## amorphous SiO2 surface with OH at an areal density of 4.1 nm⁻², surface O atom (bonded to Si, and to Al of the adsorbate; 2.2 Å below the adsorbate-free surface's top heavy atom) beside reacted AlHMe2 (split into C2H6Al (on O) and H (on Si)), coverage 0.69 × 10¹⁴ cm⁻²
PBEsol ΔSCF on r2SCAN+rVV10 geometries results
remark: its lab check passed, but had no case like this; one small patch, and a learned potential made the glass; the surface is metastable, as it has a lower form; other products may be lower
core-level O 1s binding energy (from the vacuum level of the adsorbate-free surface, calibrated to one measured line): 536.81 eV
core-level O 1s binding-energy shift (relative to the substrate's own line): -1.35 eV

## clean (0001)-oriented α-Al2O3 surface, surface O atom (bonded to 2 Al, and to B of the adsorbate; 0.5 Å above the adsorbate-free surface's top heavy atom; one of 2 alike) beside reacted BCl3 (split into BCl2 (on Al and O) and Cl (on Al)), coverage 0.73 × 10¹⁴ cm⁻²
PBEsol ΔSCF on r2SCAN+rVV10 geometries results
remark: its lab check passed, but had no case like this; other products may be lower
core-level O 1s binding energy (from the vacuum level of the adsorbate-free surface, calibrated to one measured line): 536.87 eV
core-level O 1s binding-energy shift (relative to the substrate's own line): 1.40 eV

## clean monoclinic HfO2(001) slab, O atom (in C5H7O2; bonded to C, and to 2 Hf of the surface) of reacted acetylacetone (enol) (split into C5H7O2 (on Hf) and H (on O)), coverage 0.95 × 10¹⁴ cm⁻²
PBEsol ΔSCF on r2SCAN+rVV10 geometries results
remark: its lab check passed, but had no case like this; the surface is metastable, as it has a lower form; other products may be lower
core-level O 1s binding energy (from the vacuum level of the adsorbate-free surface, calibrated to one measured line): 538.31 eV
core-level O 1s binding-energy shift (relative to the substrate's own line): 2.13 eV